RhCl(PF3)2(ads) → RhCl(PF3)(ads) + PF3(ads) on Al-covered Rh(111), initial Al coverage 11.4 atoms nm⁻², simulation cell of 1.57 nm² in the surface plane / harmonic transition-state theory on rev-vdW-DF2 (remark: this method missed its lab check on clean surfaces' barriers; the surface itself rearranges; the layer rearranges into a lower form than its reference; an adsorbed state may be short-lived; it may split as it lands; counts from the reactant's rearranged layer; the top may be too high, as its layer is in a higher form than the reactant's; the search may have missed a lower arrangement of the layer; may be too fast, as any rise to the separated fragments isn't counted) / log10 of the forward rate constant in s⁻¹ (200 °C): 1.7 / log10 of the forward rate constant in s⁻¹ (300 °C): 3.8 / log10 of the forward rate constant in s⁻¹ (400 °C): 5.2
HfO2 (P42/nmc), Ir on Hf's site / DD-RSH-CAM (remark: this charge state isn't settled) / distance from the Ir atom to its nearest neighbour, O (charge 0): 1.94 Å / displacement of the Ir atom from the lattice site (charge 0): 0.34 Å / distance from the Ir atom to its nearest neighbour, O (charge -1): 2.03 Å / displacement of the Ir atom from the lattice site (charge -1): 0.38 Å / distance from the Ir atom to its nearest neighbour, O (charge -3): 2.00 Å / displacement of the Ir atom from the lattice site (charge -3): 1.20 Å
AlN(10-10) (clean surface), etch step *NH2 + *NH → *N + NH3(g) (NH3 forming from NH2 and a neighbouring NH; once the site has reacted with 3 HBr), periodic slab with a lateral area of 0.93 nm² / HSE06-D3(BJ)//r²SCAN+rVV10 (remark: not checked against measurements; a better way to the gas may need less; the initial surface may have a lower form) / overall barrier (largest rise from any state to a later one, desorption included): 4.50 eV
non-crystalline In–Ga–Zn oxide with [In]:[Ga]:[Zn] = 3:2:1, In atom (bonded to 5 O; to 6 O without the defect; 2.34 Å from the defect) at an O vacancy (charge +2; the missing O was bonded to 4 In; nearest metals In at 2.3 Å, In at 2.4 Å, In at 2.6 Å, In at 2.7 Å and Ga at 3.3 Å) / r²SCAN (remark: not checked against measurements; a learned potential made the glass; the structure isn't a minimum in HSE06; without the cell's charged background, about 0.2 eV higher per unit of positive charge; with the core hole its sign may differ) / initial-state In 1s binding-energy shift (relative to its element's mean in the defect-free film): 0.25 eV / initial-state In 1s binding-energy shift (relative to the same atom without the defect): 0.32 eV
non-crystalline Ga-Zn oxide of metal composition Ga:Zn = 1:1, O atom (bonded to 2 Ga and 1 Zn; 3.00 Å from the defect) at an O vacancy (charge 0; the missing O was bonded to 2 Ga and 1 Zn; nearest metals Ga at 1.6 Å, Zn at 1.7 Å, Ga at 2.8 Å, Zn at 3.0 Å and Ga at 3.2 Å) / LAK on r²SCAN geometries (remark: such values missed their lab check; a learned potential made the glass) / quadrupole coupling C_Q of ¹⁷O: 4.88 MHz
Si(111)(2×2) + 11.7 Br/nm², adsorbed on the bare adatom–rest-atom surface, reaction Br(g) → Br(surface), lateral cell area of 1.53 nm² / RPBE//r²SCAN+rVV10 (remark: r2SCAN+rVV10 missed its lab check on metals; a rebuilt layer, which a real surface needn't reach; this coverage is unstable against its neighbours, or a lower structure was missed) / mean reaction energy (from zero up to this coverage): -2.37 eV
Si3H8* on Co/Si-terminated CoSi(100) precovered with 8.5 Cl*/nm², simulation cell of 1.17 nm² in the surface plane / rev-vdW-DF2 (remark: the surface itself rearranges; it may split as it lands) / longest Si-H bond length within the adsorbate: 1.50 Å / Si-Si bond length within the adsorbate: 2.35 Å
protolytic cleavage of a ligand from HfCl4 by (CH3)2NNH2 yielding Hf(CH3N(CH3)NH)Cl3 and HCl in the gas phase / ωB97M-V//ωB97X-D3(BJ) (remark: this method missed its lab check on transition metals' reaction enthalpies) / reaction enthalpy at 298 K: 8.0 kJ/mol / Gibbs energy of reaction at 100 °C and 1 bar: 16.7 kJ/mol / Gibbs energy of reaction at 200 °C and 1 bar: 19.1 kJ/mol / Gibbs energy of reaction at 300 °C and 1 bar: 21.3 kJ/mol / Gibbs energy of reaction at 400 °C and 1 bar: 23.4 kJ/mol
non-crystalline In-Ga oxide of metal composition In:Ga = 1:1, O atom (bonded to 1 In and 2 Ga; 3.70 Å from the defect) at interstitial H (charge -1; as H on metal; nearest metals In at 1.8 Å, Ga at 2.9 Å, Ga at 3.0 Å, Ga at 3.2 Å and Ga at 3.3 Å) / LAK on r²SCAN geometries (remark: such values missed their lab check; a learned potential made the glass; usually not the lowest form at this charge) / quadrupole coupling C_Q of ¹⁷O: 3.65 MHz
zinc-blende SiGe (F-43m), Sn_Ge–F_i pair, an ordered alloy, charge +1, C1 but nearly Cs symmetry, local vibrational mode: the highest of 5 found about its light atoms, mainly a stretch of Si-F / r²SCAN (remark: the defect has a further local mode, which wasn't calculated) / harmonic wavenumber: 695 cm-1 / harmonic wavenumber (64-site cell, one k-point): 694 cm-1 / harmonic wavenumber (³⁰Si in place of ²⁸Si at a Si 1.68 Å from the defect's F): 687 cm-1
hydroxylated bixbyite In2O3(111), with 3.4 bridging OH per nm², Cl atom (in Cl5Si2; bonded to Si; one of 4 alike) of the adsorbed product of the step O-H* + Si2Cl6 → O-Si(SiCl3)Cl2* + HCl (SiCl3 = trichlorosilyl), coverage 0.56 per nm² / PBEsol ΔSCF on r²SCAN+rVV10 geometries (remark: not checked against measurements; the product may have lower forms) / core-level Cl 2p3/2 binding-energy shift (relative to Cl bonded to Si in gaseous Si2Cl6): -2.39 eV
β-Ga2O3, Rh_Ga, Ga site with 6 O ligands, mean bond length 2.00 Å, net spin moment 2 μB when the charge is +2 and 1 μB when it is +1 / DD-r²SCAN / transition level above valence band (+2/+1): 0.82 eV / transition level below conduction band (+2/+1): 4.72 eV
the reaction SiH4* → SiH3* + H* on Si-terminated TaSi2(10-12) precovered with 9.2 Cl per nm², 1.53 nm² cell / harmonic transition-state theory on RPBE//rev-vdW-DF2 (remark: the layer has a lower arrangement that the search missed; the surface itself rearranges; the layer rearranges into a higher form than its reference, and a lower one may exist; may include a further rebuilding of the surface; the layer is metastable) / log10 of the reaction probability per collision from the gas (300 °C, if the layer doesn't block it): -20.2
non-crystalline In–Ga–Zn oxide with [In]:[Ga]:[Zn] = 4:1:1, O atom (neighbours In at 2.18 Å (which has 5 O), In at 2.26 Å (5 O), In at 2.31 Å (6 O), In at 2.35 Å (5 O); 2.15 Å from the defect) at an O vacancy (charge +2; the missing O was bonded to 2 In and 1 Zn; nearest metals Zn at 1.9 Å, In at 1.9 Å, In at 2.3 Å, In at 3.1 Å and In at 3.2 Å), 1 eV broadening, energies calibrated against the measured ZnO peak / r²SCAN with a full core hole (remark: not checked against measurements; a learned potential made the glass) / peak cross-section of the O K-edge absorption (1st of 2 peaks): 1.17 Mb / peak cross-section of the O K-edge absorption (2nd of 2 peaks): 0.79 Mb
bare Al(111), ordered monolayer of the sulfonic acid C10H5F17O3S (R-SO3H → RSO3* + ½ H2, R = 1H,1H,2H,2H-perfluorodecyl), 2.9 molecules per nm², 1 per cell / BEEF-vdW on rev-vdW-DF2 geometries (remark: this kind of calculation missed its lab check; such changes were mostly too negative; a thicker slab binds a little more weakly) / change in work function on coating: 0.17 eV
hydroxyl-covered anatase TiO2(001) with a terminal OH density of 4.7 × 10¹⁴ cm⁻², surface Ti atom (bonded to 4 O, and to 2 O of the adsorbate; 1.4 Å below the adsorbate-free surface's top heavy atom) beside the adsorbed product of the step OH* + H2O2 → OOH* + H2O, adsorbate coverage of 0.78 per nm² / PBEsol ΔSCF on r²SCAN+rVV10 geometries (remark: the real surface's full reconstruction is left out; its calibration, in a metal, may not carry over; the product may have lower forms; less sure for a transition metal in a compound) / core-level Ti 2p3/2 binding energy (from the vacuum level of the adsorbate-free surface, calibrated to one measured line): 462.73 eV
hydroxylated rutile SnO2(110) with 4.7 terminal and 4.7 bridging OH per nm², Sn atom (in C4H12N2Sn; bonded to 2 N, and to 2 O of the surface) of the adsorbed product of the step O-H* + O-Sn(NMe2)3* → (O)2Sn(NMe2)2* + HNMe2 (earlier: Sn(NMe2)4 binds at O-H and loses NMe2 as HNMe2), adsorbate coverage of 0.78 per nm² / r²SCAN ΔSCF on r²SCAN+rVV10 geometries (remark: its lab check passed, but had no case like this; its calibration, in a metal, may not carry over; the product may have lower forms) / core-level Sn 3d5/2 binding energy (from the vacuum level of the adsorbate-free surface, calibrated to one measured line): 492.26 eV
non-crystalline In–Ga–Zn oxide with [In]:[Ga]:[Zn] = 2:1:1, In atom (bonded to 6 O; 3.98 Å from the defect) at interstitial H (charge -1; as a hydroxyl; nearest metals Zn at 2.4 Å, Zn at 2.4 Å, Ga at 2.8 Å, In at 2.9 Å and Ga at 3.0 Å) / r²SCAN (remark: not checked against measurements; a learned potential made the glass; it may ionize in a larger cell; metals trap two of the electrons, and in HSE06 such forms are almost never as stable as charge +1; without the cell's charged background, about 0.2 eV higher per unit of positive charge; with the core hole its sign may differ) / initial-state In 1s binding-energy shift (relative to its element's mean in the defect-free film): -0.25 eV / initial-state In 1s binding-energy shift (relative to the same atom without the defect): 0.03 eV
SiHCl2 adsorbed on Si-terminated PtSi(011) (axes b < a < c) precovered with 17.7 Pt per nm², simulation cell of 1.58 nm² in the surface plane / optB88-vdW//rev-vdW-DF2 (remark: the same calculation in rev-vdW-DF2 missed its lab check on clean surfaces; an adsorbed state may be short-lived) / formation energy (against HCl(g), SiH4(g) and H2(g)): -3.17 eV / change in adsorption energy from the clean surface (positive if weaker): -0.45 eV
alpha-quartz SiO2 (P3221), C on O's site next to interstitial Cu, charge +2, spin 1/2, about C1 symmetry, nucleus: Cu with 2 O at 1.86 to 1.89 Å and 1 C at 2.11 Å, part of the defect, 2.11 Å from the atom with the most spin / HSE06 (remark: transition-metal guests' couplings missed their lab check; may be spin-contaminated; much of the isotropic part may be the PAW potential's error; the orbital term is left out, and may be large) / isotropic ⁶³Cu hyperfine coupling a: 392 MHz
bare Ag(111) substrate, ordered monolayer of the carboxylic acid C12H24O3 (R-COOH → RCOO* + ½ H2, R = 11-hydroxyundecyl) / rev-vdW-DF2 (remark: not checked against measurements; a small difference, which magnifies errors) / reaction energy per added molecule (on going from 3.97 to 4.63 per nm², negative if favourable): -0.9 eV / reaction energy per added molecule (on going from 4.63 to 5.56 per nm², negative if favourable): -1.9 eV
gas-phase GaH2F + AlH3 ligand-exchange product complex before dissociation into GaH3 and AlH2F, spin multiplicity 1 / ωB97M-V//ωB97X-D3(BJ) (remark: not checked against measurements) / enthalpy at 298 K relative to the separated reactants: -195.6 kJ/mol
non-crystalline In–Ga–Zn oxide with [In]:[Ga]:[Zn] = 2:1:3, O atom (bonded to 3 In and 1 Zn; 2.83 Å from the defect) at an O vacancy (charge +2; the missing O was bonded to 1 In and 3 Zn; nearest metals Zn at 1.9 Å, Zn at 2.1 Å, In at 2.5 Å, Zn at 2.6 Å and Zn at 3.1 Å) / HSE06 on r²SCAN geometries (remark: such values missed their lab check; a learned potential made the glass) / quadrupole coupling C_Q of ¹⁷O: 1.91 MHz
amorphous In-Ga-Zn oxide (In:Ga:Zn = 5:1:6), H atom (of a hydroxyl; nearest O at 0.974 and 2.00 Å; its O has Ga at 1.96 Å (which has 5 O), In at 2.18 Å (6 O), Zn at 2.33 Å (5 O)) at interstitial H (charge -1; as a hydroxyl; nearest metals Zn at 2.4 Å, Zn at 2.4 Å, Zn at 2.4 Å, Ga at 2.6 Å and In at 2.7 Å) / r²SCAN (remark: such values missed their lab check, which had only other elements; a learned potential made the glass; it may ionize in a larger cell; metals trap two of the electrons, and in HSE06 such forms are almost never as stable as charge +1; includes a lasting rearrangement of the glass) / quadrupole coupling C_Q of ²H: 0.263 MHz / field-gradient asymmetry η: 0.04